Simulation summary

When indium gallium selenide (InGaSe₃) (space group P6₁) is calculated with r2SCAN, the ρ is 5.12 g/cc, the energy relative to the most stable decomposition products is -12 meV atom⁻¹ and the cohesive energy per atom is 3.27 eV/atom.

We ran r2SCAN on a (101̄1) slab of tantalum vanadium silicide (Ta₃V₇Si₆) (space group P6̄2m) and found that its surface formation energy is 2.61 J/m2.

Experiment gives PdHg (P4/mmm) a density of 15.03 g/cm³ (potarite, calculated from X-ray cell). We ran r2SCAN on potarite (PdHg) (space group P4/mmm) and found that its ρ is 14.57 g/cc, its energy relative to the most stable decomposition products is -24 meV atom⁻¹, its cohesive energy per atom is 2.51 eV/atom and its electronic density of states at the Fermi level N(E_F) is 0.25 per eV per atom.

We ran HSE06 on cadmium beryllium selenide (CdBeSe₂) (space group Pna2₁) and found that its calculated direct gap E_g^dir is 2.86 eV.

We ran r2SCAN on Y in dilute solid solution in yttrium hafnium nitride (YHf₁₅N₈) (space group Imm2) and found that its enthalpy of solution of the dopant is 0.74 eV, its dissolution energy per dopant atom at saturation is 0.87 eV, its change in supercell volume induced by a single dopant atom is 6.0 Å3 and its binding energy of the impurity-vacancy pair is -0.02 eV.

When K2PbCr2O8 (space group R-3m) is calculated with r2SCAN+rVV10, the net magnetic moment μ is 0.00 μB/atom.

When a (100) slab of C15 YIr₂ (slab: large) is calculated with RPBE, the O adsorption energy (RPBE) is -1.16 eV, the DFT-RPBE CO adsorption energy is -2.56 eV and the ΔE(*O) − ΔE(*CO) (GGA-RPBE) is 1.39 eV.

When a neutral Mg vacancy (VMg) in Sr-Mg-Rh compound SrMg₂Rh (space group Cmcm) is calculated with r2SCAN, the change in net magnetic moment per vacancy is 0.00 μB.